| Formula | Space group | Case | Theory | Remark | Result |
|---|---|---|---|---|---|
| amorphous In-Ga-Zn oxide (In:Ga:Zn = 1:1:2) | - | O atom (bonded to 1 Ga and 3 Zn at 1.87 to 2.02 Å), defect-free, quenched sample 8 | HSE06 on r2SCAN geometries | such values missed their lab check; a learned potential made the glass | ¹⁷O quadrupolar coupling constant C_Q -1.82 MHz |
| amorphous indium-zinc oxide (1:3 In:Zn) | - | O atom (bonded to 2 In and 2 Zn at 1.89 to 2.43 Å), sample 7, generated by quenching, no defect introduced | r2SCAN meta-GGA | such values missed their lab check; a learned potential made the glass | ¹⁷O quadrupolar coupling constant C_Q 3.49 MHz; asymmetry parameter η of the electric field gradient tensor 0.52 |
| 4H-SiC (P63mc) with a substitutional Cd concentration of 3.0×10²¹/cm³ (6.25% of C lattice sites) | - | periodically repeated neutral dopants, h site coordinated by 4 Si, r2SCAN lattice constants of the pristine host, site symmetry 3m, no SOC | r2SCAN meta-GGA | not checked against measurements; the structure may be peculiar to so small a cell; another form is close in energy, and other methods may prefer it | mean energy of the Cd p level in the conduction band relative to the VBM 3.20 eV; bottom of the Cd p level in the conduction band (above the valence band edge) 2.51 eV; top of the Cd-p-derived conduction-band states above the valence band maximum 3.82 eV; occupation of the Cd p level in the conduction band 1.0 %; share on Cd of the Cd p level in the conduction band 31 % |
| perovskite SrZrO3 with 2 Y substituting for Zr and 1 O vacancy per 8 formula units | - | lowest-energy configuration found, zero stress, space group Pm, pseudocubic axes with a ≤ b ≤ c | DFT (PBEsol) | not checked against measurements; the cell is polar, so this may be a frozen ferroelectric's response; includes local shifts around the defects | ionic polarisation using formal charges 3.4 μC/cm2 |
| hafnon (hafnium(IV) silicate) | - | Si-P pair (Si_Hf–P_Si), most favourable atomic arrangement for each defect charge | r2SCAN meta-GGA | the supercell may bias an open shell's anisotropy; not checked against measurements | lowest eigenvalue of the elastic dipole tensor in charge state 0 (positive for lattice expansion) -7.6 eV; intermediate eigenvalue of the elastic dipole tensor in charge state 0 (positive for lattice expansion) -2.5 eV; highest principal component of the elastic dipole tensor, P_max (charge state 0, positive for expansion of the host) 4.4 eV |
| TaCl5 adsorbed on Al-terminated Al3Ta(110) precovered with 17.9 Ta per nm² | - | 1.4 nm² cell | rev-vdW-DF2 | an adsorbed state may be short-lived; it may split as it lands | net atoms-in-molecules (AIM) charge of the adsorbate -1.89 e; ΔΦ_ads 0.63 eV; upper end of the adsorbate's harmonic vibrational spectrum 298 cm^-1 |
| zinc-blende GaP | F-43m | Ga on P's site, charge 0, spin 1, about C3v symmetry, nucleus: Ga with 3 P at 2.33 to 2.36 Å and 1 Ga at 2.50 Å, 2.5 Å from the atom with the most spin, mean of 3 alike | HSE06 hybrid DFT | the ground state is unsure | atomic spin population (Voronoi partitioning) 0.209 electrons; integrated s spin density inside the atomic PAW sphere 0.027 electrons; PAW-sphere p spin population of the atom 0.153 electrons; d contribution to the site's PAW-sphere spin magnetisation 0.018 electrons |
| gallium monoarsenide | F-43m, #216 | ordered substitutional alloy with Se occupying 1/8 of the As sites, neutral Ga8As7Se supercell, space group F-43m, uniaxial tension along [111], all other stress components relaxed | HSE06 on r2SCAN geometries | on a coarse k-mesh that may miss the band edges | band gap at the r2SCAN peak stress (highest occupied to lowest unoccupied level, zero if the solute adds carriers) 0.00 eV |
| OH⁻-induced Ge–O bond breaking in the oxidized-SiGe model compound Ge(OH)3-OSiH3 in water | - | no added explicit waters, c(etchant) = 1 mol dm⁻³, via an associative pathway | ωB97M-V/SMD//B3LYP-D4 | this method missed its lab check; with so few waters the separated reactants lie too high, so the etchant seems too reactive | reactant-complex free energy at 25 °C, referenced to the free reactants -52.7 kJ mol⁻¹; activation free energy ΔG‡ from the isolated reactants to TS1 at 25 °C (H transfer with formation of the Ge-O bond) -10.7 kJ mol⁻¹; G(adduct intermediate) − G(separated reactants) at 25 °C -77.4 kJ mol⁻¹; Gibbs free energy change ΔG on going from the separated reactants to the second TS (Ge–O scission) at 25 °C -39.0 kJ mol⁻¹; Gibbs free energy change from the separated reactants to the product complex at 25 °C -49.1 kJ mol⁻¹ |
| orthorhombic (Pca2_1) Hf0.5Zr0.5O2(001) ferroelectric capacitor with W(110) electrodes at zero bias | - | 8 cation planes, ordered alloy, bcc W strained to fit, abrupt single-domain slab, polarization taken from cubic fluorite, bottom to top, H interstitial sitting between cation planes 1 and 2 from the bottom, one per 79 Å², neutral cell | RPBE on r2SCAN+rVV10 geometries | not checked against measurements | E_f of the added H vs. H2 at 0 K (uncorrected) 1.23 eV |
| 2H-aluminium nitride | - | Mg-C pair (Mg_Al–C_N), charge -1, spin 1/2, about C3v symmetry, nucleus: Al with 4 N at 1.86 to 1.91 Å, 4.92 Å from the atom with the most spin, mean of 3 alike | HSE06 hybrid DFT | the isotropic part lacks core polarization | isotropic hyperfine parameter a for ²⁷Al 1.76 MHz; b(²⁷Al) = (A∥ − A_iso)/2 0.46 MHz |
| amorphous gallium-zinc oxide (1:5 Ga:Zn) | - | O atom (bonded to 1 Ga and 2 Zn; 3.14 Å from the defect) at an O vacancy (charge +2; the missing O was bonded to 1 Ga and 3 Zn; nearest metals Zn at 2.0 Å, Zn at 2.4 Å, Zn at 2.6 Å, Ga at 2.6 Å and Zn at 3.0 Å) | LAK on r2SCAN geometries | such values missed their lab check; a learned potential made the glass | ¹⁷O quadrupolar coupling constant C_Q -2.56 MHz |
| ZrSiO4 | I41/amd | Y on Zr's site, charge 0, spin 1/2, about C1 symmetry, nucleus: O with 1 Si at 1.66 Å and 2 Zr at 2.22 to 2.29 Å, 2.32 Å from the atom with the most spin | PBEsol on HSE06 geometries | the defect's images may have set the spin's place | ¹⁷O isotropic hyperfine coupling constant -28.6 MHz; axial component of the ¹⁷O hyperfine tensor, (A∥ − A_iso)/2 -44.7 MHz; atomic spin population (Voronoi partitioning) 0.284 electrons |
| AlN:Te (P63mc, [Te] = 1.3×10²¹ cm⁻³, 2.78% of N sites) | - | periodic array of neutral dopants, at the undoped r2SCAN lattice, a competing form, site symmetry 3m | r2SCAN meta-GGA | not checked against measurements | energy relative to the preferred form with site symmetry m 0.49 eV; average first-shell distance around tellurium 2.417 angstrom; minimum nearest-neighbour distance of Te 2.402 angstrom; maximum Te–ligand bond length 2.464 angstrom; distance of Te from the ideal lattice position 0.09 angstrom; magnetic moment per dopant atom 1 μ_B |
| niobium subnitride | P-31m, #162 | Zn diffusion via vacancies, substitutional on the Nb site, paired with V_Nb | optB86b-vdW on r2SCAN geometries | the same calculation in r2SCAN missed its lab check | activation energy of diffusion at a fixed vacancy concentration 2.86 eV |
| amorphous oxide with a metal composition of In:Ga:Zn = 1:2:1 | - | O atom (bonded to 2 In and 1 Ga; 3.72 Å from the defect) at an O vacancy holding two H (charge +2; as one H on metal and a hydroxyl; the missing O was bonded to 2 In, 1 Ga and 1 Zn; nearest metals Zn at 2.0 Å, In at 2.2 Å, In at 2.3 Å, Ga at 2.5 Å and In at 3.4 Å) | HSE06 on r2SCAN geometries | such values missed their lab check; a learned potential made the glass | ¹⁷O quadrupolar coupling constant C_Q 5.55 MHz |
| Si(100)-(2×1):Cl with one Cl per dimer Si atom | - | one impact of a neutral 75 eV Ar atom, incident along the surface normal, aim point 0.1 Å from the topmost Si, trajectory 0.75 Å from Cl (1.9 Å above the top) and 0.10 Å from a top Si, T = 0 K, at peak force on the projectile | RPBE on r2SCAN geometries | not checked against measurements; one trajectory, not a mean | potential energy U, with U = 0 for the slab at rest and the projectile infinitely far away 26.22 eV |
| nickel monoaluminide | Pm-3m, #221 | randomly distributed substitutional F on Ni sites, 11.8 defects per 100 lattice sites, i.e. 24% of the Ni sublattice | DFT (PBEsol) | the lattice partly rebuilt itself on relaxing | N(EF) 0.32 states/(eV atom) |
| amorphous gallium-zinc oxide (1:2 Ga:Zn) | - | random O atom, pristine | LAK with a full core hole on r2SCAN geometries | such values missed their lab check; a learned potential made the glass | arithmetic mean of the oxygen K-edge onsets of 56 sites (defined at 0.25 Mb, 1 eV spectral broadening, energy axis calibrated with the measured ZnO peak) 532.33 eV; onset energy E_onset of the O K absorption edge at 0.25 Mb (smallest of 56 site values, 1 eV broadening, calibrated against the measured ZnO peak) 531.37 eV; highest O K-edge XAS onset energy among 56 sites (at a cross section of 0.25 Mb, broadened by 1 eV, aligned to the experimental ZnO peak) 533.21 eV; variability (1 SD) of the O K-edge absorption threshold across 56 sites 0.35 eV; average O K-edge NEXAFS onset energy (12 sites each bonded to 2 Ga and 1 Zn, 0.25 Mb cross-section criterion, 1 eV broadening, aligned using the experimental ZnO peak) 532.50 eV; average O K-edge NEXAFS onset energy (5 sites each bonded to 2 Ga and 2 Zn, 0.25 Mb cross-section criterion, 1 eV broadening, aligned using the experimental ZnO peak) 532.55 eV |
| ZrSSe (S/Zr/Se, bottom to top) atop monolayer HfSe2, AbC AcB stacking | - | anion positions in capital letters, lowest plane first, strained to remove the lattice mismatch | rev-vdW-DF2 | not checked against measurements; sensitive to the choice of valence shells | interlayer distance between facing atomic planes 3.054 angstrom |
| the reactant complex of the gas-phase oxidative addition Rh(C2H4)Cp + SiHCl3 → RhH(SiCl3)(C2H4)Cp | - | singlet | ωB97X-D3(BJ) | - | Si–H separation for the bond that undergoes scission in the reaction 1.46 angstrom; Si–H Mayer BO (bond cleaved in the reaction) 0.94; Rh–Si distance (bond formed in the reaction) 3.10 angstrom; Mayer bond order of the new Rh–Si bond made by the reaction 0.12; Rh–H distance (bond formed in the reaction) 3.13 angstrom; Mayer bond order of the new Rh–H bond made by the reaction 0.00 |
| reaction Al(CH3)2Cl* → Al(CH3)2* + Cl* on Al-terminated γ-TiAl(110) precovered with 4.4 N(CH3)2 per nm² | - | lateral cell area: 1.37 nm² | optB88-vdW//rev-vdW-DF2 | the same calculation in rev-vdW-DF2 missed its lab check on clean surfaces' barriers; the saddle has no imaginary mode on a rigid slab; the layer rearranges into a higher form than its reference, and a lower one may exist; it binds differently on the clean surface | difference in gas-referenced transition-state energy between the covered and clean surfaces (covered − clean) 1.25 eV |
| Mo2C | Pbcn | Mg migration by the interstitial mechanism, axes a < c < b | RPBE on r2SCAN geometries | not checked against measurements | Em along [001] 0.77 eV; activation energy for migration in three dimensions 1.72 eV; transition-state solution energy of Mg, highest saddle, vs. elemental bulk Mg 6.46 eV |
| P at the Mo/TaN coincidence phase boundary, (110) plane of Mo against the N-terminated (0001) plane of WC-type TaN | - | one solute atom per 1.05 nm², with TaN strained 1.4% and -0.7% to fit a 15:14 surface-cell match at 0.4° rotation | RPBE | the same calculation in r2SCAN missed its lab check; an idealized interface, with no sites tried inside the TaN; the fracture surfaces are metastable | effect of solute on work of separation, per solute atom, Rice-Wang (positive = cohesion-enhancing, negative = embrittling), Mo-side fracture surface carrying the solute -1.82 eV |